First-principles data

Formula	Symmetry	Case	Functional	Remark	Isotropic ⁹¹Zr hyperfine coupling a [MHz]
monoclinic ZrO2	P21/c	vacancy of O, charge -1, spin 1/2, on the O site with 4 Zr at a mean 2.21 Å, about C1 symmetry, nucleus: Zr with 6 O at 2.11 to 2.22 Å, 3.31 Å from the atom with the most spin	hybrid DFT (HSE06)	hardly checked against measurements for such a metal; much of the isotropic part may be the PAW potential's error; the isotropic part is numerically unsure by about 3 MHz; the orbital term is left out, and may be large; the isotropic part lacks core polarization	29.9